[r²SCAN+rVV10] α-cristobalite SiO2(101) with 4.9 single silanols per nm², reaction O-Ta(NMe2)4* + H2O + H2O → O-Ta(NMe2)3(OH)* + HNMe2 + H2O (co-reactant's ligand exchange; following O-H* + Ta(NMe2)5 → O-Ta(NMe2)4* + HNMe2; the grafted Ta is bonded to one O of the surface), 1.63 nm² cell: highest occupied level of the slab (after the step, with any gaseous product gone, relative to vacuum) = -5.12 eV, lowest unoccupied level of the slab (after the step, with any gaseous product gone, relative to vacuum) = -1.50 eV, change in the cell's outward dipole (after the step, with any gaseous product gone, from the surface before the step) = -0.12 e Å